First-principles data

With r2SCAN+rVV10, we obtain for t-phase HfO$_2$ (P42/nmc) doped with 6.25% La (cation-site basis) and 3.12% H (anion-site basis) (no applied stress, one SQS realization with cell contents Hf$_{30}$La$_2$O$_{62}$H$_2$) (remark: the tetragonal cell is distorted, and is tetragonal only on average) a mean Born effective charge of La of 4.23 e, a mean Born effective charge of Hf of 5.24 e, a mean Born effective charge of O of -2.64 e and a mean Born effective charge of H of -0.96 e.